Crystal  Space group  Case  Functional  Remark  Result
gas-phase silylation Ir(Me-amd)(CO)2 + Si2H6 → Ir(SiH3)(CO)2 + SiH3N(C(CH3)(NCH3))(CH3)  -  Me-amd: N,N'-dimethylacetamidinate  transition-state theory with Eckart tunneling on r²SCAN-D4//ωB97X-D3(BJ)  not checked against measurements  log10(k_∞/cm³ molecule⁻¹ s⁻¹) at 100 °C -20.8; log10(k_∞/cm³ molecule⁻¹ s⁻¹) at 200 °C -19.6; log10(k_∞/cm³ molecule⁻¹ s⁻¹) at 300 °C -18.8; log10(k_∞/cm³ molecule⁻¹ s⁻¹) at 400 °C -18.2
clean Ru(0001)  -  O atom (bonded to P, and to Ru of the surface) of intact adsorbed BuPO3H2, θ = 0.63 nm⁻²  PBEsol ΔSCF on r²SCAN+rVV10 geometries  its lab check passed, but had no case like this  E_B(O 1s) (E_F = 0, calibrated to one experimental line) 531.43 eV
rearranged amorphous Al2O3 with OH, then modified by adding 3.6 HCl per nm²  -  recoil ejection of Cl from the surface, kick along the outward normal to the Cl atom, which has no covalent bonds to the surface and is outermost, 1.11 nm² cell at 0 K, one trajectory after a recoil of 6.957 eV  r²SCAN molecular dynamics  a learned potential made the glass  Cl height change z(8.68 fs) − z(0) 0.53 Å; Cl height change z(17.68 fs) − z(0) 1.05 Å; Cl height change z(26.68 fs) − z(0) 1.55 Å; Cl height change z(35.68 fs) − z(0) 2.02 Å; Cl height change z(46.18 fs) − z(0) 2.53 Å; Cl height change z(56.68 fs) − z(0) 3.01 Å
aluminium nitride  F-43m  cleavage fracture on (111) planes, stepped fracture surface, in-plane cell vectors of 6.18 and 6.18 Å at 60° to each other  PBEsol on rescaled r²SCAN geometries  not checked against measurements; may depend on the slab's thickness  ideal work of separation to form two relaxed surfaces in the most favorable configuration found with r2SCAN 5.76 J/m²
diamond-cubic germanium  -  hydrogen–carbon complex (H_i–C_Ge), at the measured lattice, charge 0, C3v symmetry, local vibrational mode: the 3rd highest of 4, 2-fold degenerate  RPBE  -  vibrational wavenumber in the harmonic approximation using a cell with 64 sites and a single k point 545 1/cm
gaseous Fe(cod)  -  name: (1,5-cyclooctadiene)iron  binary-encounter-Bethe (BEB) theory on G0W0 levels//ωB97X-D3(BJ)  not checked against measurements; spin-contaminated  electron-impact total ionization cross section (TICS) at 8 eV 0.522 Å²; electron-impact total ionization cross section (TICS) at 10 eV 1.42 Å²; electron-impact total ionization cross section (TICS) at 12 eV 2.77 Å²; electron-impact total ionization cross section (TICS) at 15 eV 5.89 Å²; electron-impact total ionization cross section (TICS) at 20 eV 11.6 Å²; electron-impact total ionization cross section (TICS) at 30 eV 19.7 Å²
rhombohedral InGaZnO4 (R3m) with Ta substituting for 11.1% of the Ga (1.4×10²¹ dopants per cm³)  -  crystalline, Ga and Zn in distinct layers, ordered neutral dopants, lattice constants fixed at pristine r2SCAN values, dopant site symmetry m, SOC neglected  LAK on r²SCAN geometries  the same calculation in HSE06 missed its lab check; another form is close in energy, and other methods may prefer it  Fermi level with the valence band maximum set to zero 3.849 eV; optical band gap widening 1.874 eV; electron Drude effective mass 0.642 m_0; unscreened plasma energy ħω_p 2.42 eV
amorphous Ga-Zn oxide (Ga:Zn = 1:5)  -  O atom (neighbours Zn at 1.90 Å (which has 4 O), Zn at 1.92 Å (5 O), Zn at 1.96 Å (4 O); 2.74 Å from the defect) at an O vacancy holding two H (charge 0; as two H on metals; the missing O was bonded to 1 Ga and 3 Zn; nearest metals Ga at 1.6 Å, Zn at 2.1 Å, Zn at 2.2 Å, Zn at 3.0 Å and Zn at 3.5 Å)  r2SCAN  such values missed their lab check; a learned potential made the glass; includes a lasting rearrangement of the glass  electric quadrupole coupling constant C_Q of the O-17 nucleus -4.08 MHz; η_Q 0.62
an extra O atom in amorphous Cu50Ta50  -  in one cell, at the most stable site, with nearby atoms Ta 2.12, Ta 2.15, Ta 2.17, Ta 2.24, Ta 2.25, Ta 2.31 Å away, without zero-point energy  PBEsol on rescaled r²SCAN geometries  not checked against measurements; a learned potential made the glass  energy change per atom on dissolving from triplet O2 gas into the most stable site -4.07 eV
tantalum(III) nitride  P-6m2  decohesion at a (10-10) layer of chromium atoms substituting for tantalum, WC-type crystal split between planes 1.70 Å apart, Cr at 2.95 per nm² (1 per 4 primitive cells of the plane), no net charge, one half N-terminated and the other Ta-terminated, Cr found on the Ta-terminated half after relaxation  r2SCAN  r2SCAN probably overstates the clean faces' magnetism  Bader charge on Cr 1.19 e; minimum Cr-N distance 2.072 Å; z(Cr) − z(topmost host atom) -0.29 Å; μ(Cr) 2.58 μ_B
single W adatom on Ta(110) with 0.25 ML Sb substituted into the top layer  -  -  PBEsol  the same calculation in r2SCAN+rVV10 missed its lab check on metal adatoms; the adatom is metastable, as it's lower once it enters or rearranges the surface; the adatom is partly embedded, or the surface buckles under it; the added element's arrangement is assumed  adatom binding energy relative to the free atom (negative = bound) -6.584 eV
CdMg3Te4  P-43m  boron at the tellurium position (B_Te), ordered compound, μ_i set to the pure elements  rev-vdW-DF2 with HSE06 band edges  not checked against measurements  defect formation energy with E_F halfway between the VBM and CBM 5.51 eV; most stable charge state with the Fermi level at midgap -1 e
O interstitial near the Al2O3/Al0.25Ga0.75N(0001) interface  -  4.8 Å into the Al0.25Ga0.75N from interface 1, the Ga face, (0001), of Al0.25Ga0.75N against Al2O3, bonded to 2 Al + 2 Ga at charge +2, bonded to 3 Al at charge -2  HISS  one site in one model; includes a wider rearrangement of the stack; the defect moves or rebonds away from this site; the same calculation in HSE06 missed its lab check  effective U for charge state +1 -0.42 eV; effective U for charge state 0 2.82 eV; effective U for charge state -1 -1.22 eV
the gas-phase dissociative ionization e⁻ + Se(NH2)(NHtBu) → Se(NHtBu) + NH2⁺ + 2 e⁻  -  -  r²SCAN-D4//ωB97X-D3(BJ)  not checked against measurements  thermochemical threshold E_th(0 K) 13.11 eV
hafnon (hafnium(IV) silicate)  -  tungsten at the silicon position (W_Si)  HSE06  -  nearest-neighbour W–O distance, charge state -1 1.91 Å; displacement of W from the lattice site in charge state -1 0.00 Å; nearest-neighbour W–O distance, charge state -4 1.88 Å; displacement of W from the lattice site in charge state -4 0.46 Å
wurtzite ZnO(0001) with a bridging hydroxyl coverage of 5.6 OH/nm²  -  reaction O-InEt2* + H2O → O-InEt(OH)* + C2H6 (co-reactant's ligand exchange; following O-H* + InEt3 → O-InEt2* + C2H6; the grafted In is bonded to one O and one OH of the surface), A = 1.08 nm² per surface cell  r²SCAN+rVV10  the polar slab has an unscreened field  zero-point energy correction to the adsorption energy before reaction 0.14 eV; zero-point vibrational contribution to the energy of reaction, from isolated reactants to isolated products 0.10 eV
SiHCl3* → SiHCl2* + Cl* step on Si-terminated CoSi2(111) at an acetylacetonate (acac) precoverage of 3.4 nm⁻²  -  1.49 nm² cell, acac: acetylacetonate  r²SCAN+rVV10//rev-vdW-DF2  the same calculation in rev-vdW-DF2 missed its lab check on clean surfaces' barriers; the layer rearranges into a lower form than its reference; the layer has a lower arrangement that the search missed; the barrier may be too high, as the path starts above the reactants' lowest state; counts from the reactant's rearranged layer; the top may be too high, as its layer is in a higher form than the reactant's; the barrier may be too low, as DFT didn't follow the whole path  reaction barrier measured from the adsorbed reactant 2.18 eV
splitting of CHCHO* into co-products HCO* and CH* on the (100) face of rhodium  -  -  r²SCAN+rVV10//rev-vdW-DF2  the same calculation in rev-vdW-DF2 missed its lab check  reaction barrier measured from the adsorbed reactant 1.20 eV
Al2AsSb  P-4m2  zirconium at the aluminum position (Zr_Al), alloy with an ordered atomic arrangement  DD-RSH-CAM  a further charge may be stable; this method missed its lab check  highest stable charge state 1 e; lowest charge state that is stable 0.00 e
gaseous As(tBu)Cl2  -  name: (tert-butyl)dichloroarsine  binary-encounter-Bethe (BEB) theory on Hartree-Fock orbitals with an ωB97M-V threshold  this method missed its lab check  maximum total EI cross section 19.8 Å²
unsupported (110) slab of rutile TiO2 (space group P42/mnm) containing 6 cation layers  -  2x1 cell, bare film, Y-doped at 1 Ti sites with 1 interstitial H, cell area 38 Å², dopants in the central layers  r²SCAN on r²SCAN+rVV10 geometries  not checked against measurements  solution energy (taking up bixbyite Y2O3 and H2O and giving off rutile TiO2) 0.824 eV per Y; absolute change on doping in the vacuum-level difference between the two faces 0.45 eV
neutral In–O bond hydrolysis in In(OH)F(H2O)–OIn(OH)2(H2O) (In2O3 cluster model) in water  -  hydrolyzed in pure water, 3 more waters included explicitly  ωB97M-V/SMD//B3LYP-D4  this method missed its lab check; includes the metal's uptake of water; the metal may hold too few waters; forms with a further bridge, which can be much lower, were left out  classical barrier height for In–O bond rupture relative to separated reactants -83.5 kJ mol⁻¹
O vacancy near the interface of SiO2 on Si0.75Ge0.25(001) strained to Si  -  0.9 Å into the Si0.75Ge0.25 from interface 1, total charge 0, reaction: Si-Si + HCl → Si-Cl + H-Si  RPBE  one path at one site in one model; an end point may not be fully relaxed; not checked against measurements  E_IS − E(site⁰) − E(HCl, gas) 1.32 eV; energy of the reaction-path end point relative to the neutral site and HCl at infinite separation 0.46 eV
baddeleyite-type hafnium(IV) oxide  -  vacancy–aluminum complex (Va_O–Al_Hf), at the O site with 3 Hf neighbors (average distance 2.08 Å), spin moment 1 μB in the 0 charge state and 0 μB in the -1 charge state, with the -1 charge state in a metastable structure  HSE06  -  (0/1-) CTL above the VBM 4.85 eV; (0/1-) CTL below the CBM 0.87 eV
α-cristobalite SiO2(101) with 4.9 single silanols per nm²  -  band of the bend of OH bonded to Si (mixed with the Si-O stretch of OH bonded to Si; one mode per cell) at the reacting site before the step La-O-H* + Hf(NMe2)4 → La-O-Hf(NMe2)3* + HNMe2 (earlier: LaCp3 binds at O-H and loses Cp as CpH, then H2O replaces the grafted group's Cp with OH, releasing CpH (twice)), 1.6 nm² cell  rev-vdW-DF2  such values missed their lab check in r2SCAN+rVV10; other bonds also changed, which the equation doesn't show  band position (harmonic approximation) 856 1/cm
half-monolayer (2×1) phase of O in triply coordinated sites on Mo(110)  -  surface Mo atom (bonded to 2 O and 10 Mo, and to O of the adsorbate; 1.1 Å below the adsorbate-free surface's top heavy atom) beside intact adsorbed MoOCl4, θ = 0.89 nm⁻²  r²SCAN on r²SCAN+rVV10 geometries  partly dissociated, with a bond stretched by over 18%; at best metastable, as a reacted form is lower  Q_Bader of Mo (ground state) 0.85 e; net Bader charge of the core-ionized molybdenum atom, core-hole charge included 0.39 e
atomic Si adsorbed on Si-terminated tetragonal WSi2(112) precovered with 12.1 O per nm²  -  in-plane cell area 1.24 nm²  RPBE//rev-vdW-DF2  the same calculation in rev-vdW-DF2 missed its lab check on clean surfaces; the surface itself rearranges; the layer rearranges into a higher form than its reference, and a lower one may exist; may include a further rebuilding of the surface  ΔE_form (ref. SiH4(g) and H2(g)) 0.72 eV; coverage-induced change in adsorption energy from the clean surface (positive if weaker) 0.67 eV
near-interfacial O_i defect in an a-ZrO2/a-Al2O3 stack  -  amorphous Al2O3 layer, 5.1 Å away from interface 2, bonded to 2 oxygen when the charge is +2 and to 3 aluminum when it is -2  r2SCAN  one site in one model; a metastable level in HSE06; the defect moves or rebonds away from this site; the same calculation in HSE06 missed its lab check  ε(0/-1) − E_VBM, a-ZrO2 1.29 eV
gaseous Rh(EtCp)(C2H4)2  -  name: (ethylcyclopentadienyl)bis(ethylene)rhodium  G0W0@ωB97X-D3(BJ)//ωB97X-D3(BJ)  not checked against measurements  vertical ionization energy from occupied level 13 (counted from the HOMO, degenerate levels as one) 13.5 eV; vertical ionization energy from occupied level 14 (counted from the HOMO, degenerate levels as one) 13.9 eV; vertical ionization energy from occupied level 15 (counted from the HOMO, degenerate levels as one) 14.3 eV; vertical ionization energy from occupied level 16 (counted from the HOMO, degenerate levels as one) 14.5 eV; vertical ionization energy from occupied level 17 (counted from the HOMO, degenerate levels as one) 14.8 eV; vertical ionization energy from occupied level 18 (counted from the HOMO, degenerate levels as one) 15.5 eV
rhombohedral dibismuth tritelluride  -  palladium at the bismuth position (Pd_Bi)  DD-RSH-CAM  a charge may not be stable; this method missed its lab check  highest stable charge state 1 e; lowest charge state that is stable -3 e
β-gallium sesquioxide  C2/m  vacancy–sulfur complex (Va_Ga–S_O), Ga site with 4 O neighbours at a mean 1.84 Å and O site with 3 Ga neighbours at a mean 1.87 Å, magnetic moment 0 μ_B at q = +3 and 1 μ_B at q = +2  DD-r²SCAN  it has rearranged away from the named sites; the same atoms are lower as another defect; one charge is never the lowest (negative U); one vibration describes it poorly; the host also self-traps holes; from an extrapolated curve; such barriers missed their lab check, and real ones can be far lower  Marcus hole-capture barrier, q = +2 0.85 eV
3C-carborundum  F-43m  silver at the silicon position (Ag_Si), 3C polytype, charge +1, spin 1, about C3v symmetry, nucleus: Si with 4 C at 1.85 to 1.88 Å, 1.85 Å from the atom with the most spin, mean of 6 alike  r²SCAN on HSE06 geometries  -  Voronoi spin population of the atom 0.009 electrons